Computed values

ordered Hf0.5Zr0.5Si2C3 (Cm, no. 8) was studied in mBEEF, where its mixing enthalpy with respect to Imm2 HfSi2C3 and Imm2 ZrSi2C3 equals 0.553 meV/atom.